DFT results

[r2SCAN+rVV10] (010)-oriented 180° domain boundary in polar orthorhombic HfO2, space group Pca2_1, tetragonal distortion pattern preserved, polar layers offset by half a unit cell, strain perpendicular to the polar axis of 0% along a and -3% along b: average hafnium bond length within a domain = 2.131 Å, average bond length of Hf at the domain wall = 2.167 Å, mean bond length about Hf atoms at the energy maximum along the wall-migration path = 2.117 Å
[r2SCAN+rVV10] (100)-oriented 180° domain boundary in polar orthorhombic Hf0.5Zr0.5O2, space group Pca2_1, with the tetragonal pattern reversed and the polar layers in register, cations ordered in planes that alternate along c: average hafnium bond length within a domain = 2.144 Å, average zirconium bond length within a domain = 2.160 Å, average bond length of Hf at the domain wall = 2.150 Å, average bond length of Zr at the domain wall = 2.169 Å, mean bond length about Hf atoms at the energy maximum along the wall-migration path = 2.172 Å, mean bond length about Zr atoms at the energy maximum along the wall-migration path = 2.190 Å
[r2SCAN+rVV10] periodically repeated stack of (100)-oriented TiO2 and HfO2 layers on a common anatase lattice, 1/1 cation-plane stacking, zero stress, P21/m symmetry (remark: not checked against measurements): mean hafnium–ligand distance = 2.058 Å, shortest Hf–ligand distance = 2.019 Å, ECN of Hf = 5.9, maximum hafnium offset with respect to its site in the ideal structure = 0.14 Å, mean titanium–ligand distance = 1.950 Å, shortest Ti–ligand distance = 1.846 Å